{"compound": "orthorhombic PdFe3B2", "space_group": "Fmm2", "method": "optB86b-vdW", "net magnetic moment μ [μB/atom]": 1.1}
{"compound": "orthorhombic NiSc2InMg", "space_group": "Cmcm", "method": "HSE12s", "remark": "doubtful: the cell and its end members may not have kept one structure", "mixing energy relative to Mg2Sc2Ni and In2Sc2Ni in the I4/mmm structure [meV/atom]": -88.13}
{"compound": "Heusler GaCo2Fe", "system": "uniaxial strain ∥ [111]: -1.5%", "method": "DFT (LDA)", "density of states within about 0.2 eV of the Fermi energy [states/eV per atom]": 0.368, "mean Fermi velocity ⟨vF⟩ [10⁵ m/s]": 4.905, "DOS spin polarization near EF [%]": 24.03, "maximum atom-resolved spin moment [Bohr magnetons]": 2.648}
{"compound": "K2SeSO5", "space_group": "P1", "method": "r²SCAN+rVV10", "volume per atom [Å3/atom]": 18}
{"compound": "bridgmanite (MgSiO3)", "space_group": "Pnma", "measured": "formation enthalpy = -1445.1 kJ/mol, or -2.9955 eV/atom (perovskite, 298.15 K)", "method": "PBEsol+D3(BJ)", "formation enthalpy [eV per atom]": -2.9}
{"compound": "tetragonal ZrHfSi", "space_group": "P4/nmm", "system": "using the HfTiSi cell parameters", "method": "DFT (LDA)", "density of states within about 0.2 eV of the Fermi energy [states/eV per atom]": 0.473}
{"compound": "orthorhombic ordered In0.25Al0.75Sb", "space_group": "Pmm2", "method": "vdW-DF2", "volume per atom [Å3/atom]": 34}
{"compound": "monoclinic ZrSe2Cl2", "space_group": "C2/m", "method": "DFT (LDA)", "calculated energy gap [eV]": 0.8}